Formula & Space group & System & Method & Remark & Result \\
\hline
2H-WS2 & P63/mmc & interstitial C & r2SCAN+rVV10 & - & Bader charge on C for defect charge state q = -1 -1.14 e; Bader charge on C for defect charge state q = -2 -1.13 e \\
the gas-phase dissociation CoClBr2 → CoClBr + Br & - & - & B2GP-PLYP-D3(BJ)//ωB97X-D3(BJ) & not checked against measurements & energy required to break the bond at T = 0 K 1.23 eV \\
a-InGaZnO4 (cooling rate 3 K/ps) & - & O atom (neighbours Ga at 1.96 Å (which has 5 O), Zn at 2.00 Å (4 O), In at 2.08 Å (4 O); 2.62 Å from the defect) at an O vacancy holding one H (charge +1; as H on metal; the missing O was bonded to 1 Ga and 2 Zn; nearest metals Ga at 1.5 Å, Zn at 2.0 Å, Zn at 2.6 Å, Ga at 2.9 Å and Ga at 2.9 Å) & r2SCAN meta-GGA & such values missed their lab check; a learned potential made the glass; includes a lasting rearrangement of the glass; the sign means little, as η is near 1 & ¹⁷O quadrupole coupling constant (C_Q) 4.48 MHz; quadrupole asymmetry parameter η 0.94 \\
HBr on bare C-type (bixbyite) Y2O3(111) & - & coverage 0.52 per nm², reacted: split into Br (on Y) and H (on O), 1 Br-H bond opened & HSE06-D3//r2SCAN+rVV10 & not checked against measurements; other products may be lower & reactive adsorption energy relative to the gas-phase molecule (negative = exothermic) -3.77 eV \\